crystal & space group & system & functional & result \\
\hline
RhNiAl$_2$ & P4/mmm & - & r2SCAN+rVV10 & N(E) within ~0.4 eV of E$_F$ 0.473 states/eV per atom \\
VFe2Pt9 & P4/mmm & neutral V-on-Pt antisite (site 1 of 4), 48-atom cell & r2SCAN+rVV10 & N(E) within ~0.4 eV of E$_F$ 0.767 states/eV per atom; spin polarization near E$_F$ -6.94 %; maximum spin magnetic moment on a single atom 3.626 μ_B \\
Y$_6$NiIn$_2$ & P-62m & - & rev-vdW-DF2 & N(E) within ~0.4 eV of E$_F$ 1.334 states/eV per atom \\
ScHfZrZn$_3$ & I4/mmm & - & GGA-PBEsol & N(E) within ~0.4 eV of E$_F$ 0.715 states/eV per atom; mixing energy relative to ScZr$_2$Zn$_3$ and ScHf$_2$Zn$_3$ in the P4/mmm structure 0.106 meV/atom \\